DFT results

Calculations on a Ga atom (bonded to 4 O; 2.79 Å from the defect) at an O vacancy (charge 0; the missing O was bonded to 2 In, 1 Ga and 1 Zn; nearest metals In at 1.6 Å, In at 2.0 Å, Zn at 2.5 Å, Ga at 2.8 Å and Zn at 3.6 Å) in a-In–Ga–Zn–O with cation ratio In:Ga:Zn = 5:1:3 with r²SCAN (remark: not checked against measurements; a learned potential made the glass; with the core hole its sign may differ) yield an initial-state Ga 1s core-level shift (CLS) from the mean Ga binding energy in the defect-free film of 0.19 eV and an initial-state Ga 1s core-level binding energy shift relative to the same atom in the defect-free structure of 0.10 eV.

With r²SCAN, we obtain for a Ga atom (bonded to 4 O; 3.22 Å from the defect) at an O vacancy holding one H (charge -1; as H on metal; the missing O was bonded to 1 In, 1 Ga and 1 Zn; nearest metals In at 1.9 Å, Ga at 2.1 Å, Zn at 2.1 Å, Ga at 2.8 Å and Ga at 3.2 Å) in InGaZnO4 in the amorphous phase (remark: not checked against measurements; a learned potential made the glass; it may ionize in a larger cell; metals trap two of the electrons, and in HSE06 such forms are almost never as stable as charge +1; without the cell's charged background, about 0.2 eV higher per unit of positive charge; with the core hole its sign may differ) an initial-state Ga 1s core-level shift (CLS) from the mean Ga binding energy in the defect-free film of -0.01 eV and an initial-state Ga 1s core-level binding energy shift relative to the same atom in the defect-free structure of 0.05 eV.

Calculations on a Ga atom (bonded to 5 O; to 4 O without the defect; 3.88 Å from the defect) at an O vacancy (charge +2; the missing O was bonded to 3 Ga; nearest metals Ga at 2.1 Å, Ga at 2.4 Å, Ga at 3.0 Å, Ga at 3.2 Å and Ga at 3.5 Å) in Ga2O3 in the amorphous phase with r²SCAN (remark: not checked against measurements; a learned potential made the glass; the structure isn't a minimum in HSE06; includes a lasting rearrangement of the glass; without the cell's charged background, about 0.2 eV higher per unit of positive charge; with the core hole its sign may differ) yield an initial-state Ga 1s core-level shift (CLS) from the mean Ga binding energy in the defect-free film of 0.41 eV and an initial-state Ga 1s core-level binding energy shift relative to the same atom in the defect-free structure of 0.17 eV.

Calculations on a Ga atom (neighbours O at 1.82, 1.83, 1.84 and 1.89 Å; nearest metal Zn at 3.01 Å) in a-In–Ga–Zn–O with cation ratio In:Ga:Zn = 2:1:1 (defect-free, melt-quenched sample 3) with r²SCAN (remark: not checked against measurements; a learned potential made the glass) yield an initial-state Ga 1s core-level shift (CLS) from the mean Ga binding energy in the defect-free film of -0.24 eV.

With r²SCAN, we obtain for a Ga atom (bonded to 5 O; 3.84 Å from the defect) at an O vacancy holding two H (charge 0; as two H on metals; the missing O was bonded to 3 Ga; nearest metals Ga at 1.6 Å, Ga at 2.2 Å, Ga at 3.1 Å, Zn at 3.2 Å and Ga at 3.3 Å) in amorphous Ga-Zn oxide (Ga:Zn = 2:1) (remark: not checked against measurements; a learned potential made the glass; with the core hole its sign may differ) an initial-state Ga 1s core-level shift (CLS) from the mean Ga binding energy in the defect-free film of 0.15 eV and an initial-state Ga 1s core-level binding energy shift relative to the same atom in the defect-free structure of 0.20 eV.

Calculations on a Ga atom (neighbours O at 1.78, 1.85 and 1.90 Å; H at 1.59 Å; nearest metal In at 3.08 Å; 1.59 Å from the defect) at an O vacancy holding one H (charge -1; as H on metal; the missing O was bonded to 2 In and 1 Ga; nearest metals Ga at 1.8 Å, In at 2.2 Å, In at 2.2 Å, Ga at 3.4 Å and In at 3.5 Å) in a-In–Ga–Zn–O with cation ratio In:Ga:Zn = 2:3:1 with r²SCAN (remark: not checked against measurements; a learned potential made the glass; it may ionize in a larger cell; metals trap two of the electrons, and in HSE06 such forms are almost never as stable as charge +1; includes a lasting rearrangement of the glass; without the cell's charged background, about 0.2 eV higher per unit of positive charge; with the core hole its sign may differ) yield an initial-state Ga 1s core-level shift (CLS) from the mean Ga binding energy in the defect-free film of 0.49 eV and an initial-state Ga 1s core-level binding energy shift relative to the same atom in the defect-free structure of 0.74 eV.

With r²SCAN, we obtain for a Ga atom (bonded to 4 O; 3.46 Å from the defect) at an O vacancy holding one H (charge +1; as H on metal; the missing O was bonded to 3 In; nearest metals In at 2.0 Å, In at 2.0 Å, In at 2.2 Å, Ga at 3.5 Å and Zn at 3.7 Å) in a-In–Ga–Zn–O with cation ratio In:Ga:Zn = 3:1:2 (remark: not checked against measurements; a learned potential made the glass; without the cell's charged background, about 0.2 eV higher per unit of positive charge; with the core hole its sign may differ) an initial-state Ga 1s core-level shift (CLS) from the mean Ga binding energy in the defect-free film of 0.07 eV and an initial-state Ga 1s core-level binding energy shift relative to the same atom in the defect-free structure of 0.11 eV.

With r²SCAN, we obtain for a Ga atom (bonded to 4 O; 3.94 Å from the defect) at an O vacancy holding one H (charge -1; as H on metal; the missing O was bonded to 1 In and 2 Ga; nearest metals Ga at 1.9 Å, Ga at 2.1 Å, In at 2.2 Å, In at 3.5 Å and Ga at 3.7 Å) in amorphous In-Ga oxide (In:Ga = 1:1) (remark: not checked against measurements; a learned potential made the glass; metals trap two of the electrons, and in HSE06 such forms are almost never as stable as charge +1; without the cell's charged background, about 0.2 eV higher per unit of positive charge; with the core hole its sign may differ) an initial-state Ga 1s core-level shift (CLS) from the mean Ga binding energy in the defect-free film of 0.03 eV and an initial-state Ga 1s core-level binding energy shift relative to the same atom in the defect-free structure of -0.01 eV.

With r²SCAN, we obtain for a Ga atom (bonded to 4 O; 2.21 Å from the defect) at interstitial H (charge -1; as H on metal; nearest metals Zn at 1.7 Å, Zn at 1.8 Å, Ga at 2.2 Å, Zn at 2.9 Å and Zn at 3.1 Å) in a-In–Ga–Zn–O with cation ratio In:Ga:Zn = 1:1:2 (remark: not checked against measurements; a learned potential made the glass; usually not the lowest form at this charge; includes a lasting rearrangement of the glass; without the cell's charged background, about 0.2 eV higher per unit of positive charge; with the core hole its sign may differ) an initial-state Ga 1s core-level shift (CLS) from the mean Ga binding energy in the defect-free film of 0.22 eV and an initial-state Ga 1s core-level binding energy shift relative to the same atom in the defect-free structure of 0.31 eV.

Calculations on a Ga atom (bonded to 4 O; 3.85 Å from the defect) at an O vacancy (charge 0; the missing O was bonded to 1 In, 2 Ga and 1 Zn; nearest metals Ga at 1.6 Å, In at 1.7 Å, Ga at 2.1 Å, Zn at 2.5 Å and Zn at 3.6 Å) in a-In–Ga–Zn–O with cation ratio In:Ga:Zn = 1:2:1 with r²SCAN (remark: not checked against measurements; a learned potential made the glass; with the core hole its sign may differ) yield an initial-state Ga 1s core-level shift (CLS) from the mean Ga binding energy in the defect-free film of -0.05 eV and an initial-state Ga 1s core-level binding energy shift relative to the same atom in the defect-free structure of 0.11 eV.

Calculations on a Ga atom (bonded to 4 O; 2.11 Å from the defect) at an O vacancy holding one H (charge +1; as H on metal; the missing O was bonded to 2 Ga and 1 Zn; nearest metals Ga at 1.7 Å, Zn at 1.9 Å, Ga at 2.1 Å, Ga at 2.9 Å and In at 3.5 Å) in amorphous In-Ga-Zn oxide (In:Ga:Zn = 1:3:2) with r²SCAN (remark: not checked against measurements; a learned potential made the glass; without the cell's charged background, about 0.2 eV higher per unit of positive charge; with the core hole its sign may differ) yield an initial-state Ga 1s core-level shift (CLS) from the mean Ga binding energy in the defect-free film of -0.05 eV and an initial-state Ga 1s core-level binding energy shift relative to the same atom in the defect-free structure of 0.06 eV.

Calculations on a Ga atom (bonded to 4 O and 1 H; to 4 O without the defect; 2.11 Å from the defect) at interstitial H (charge -1; as H on metal; nearest metals In at 2.0 Å, Ga at 2.1 Å, In at 2.2 Å, Ga at 2.6 Å and Ga at 3.0 Å) in a-In–Ga–Zn–O with cation ratio In:Ga:Zn = 2:2:1 with r²SCAN (remark: not checked against measurements; a learned potential made the glass; usually not the lowest form at this charge; without the cell's charged background, about 0.2 eV higher per unit of positive charge; with the core hole its sign may differ) yield an initial-state Ga 1s core-level shift (CLS) from the mean Ga binding energy in the defect-free film of -0.09 eV and an initial-state Ga 1s core-level binding energy shift relative to the same atom in the defect-free structure of -0.02 eV.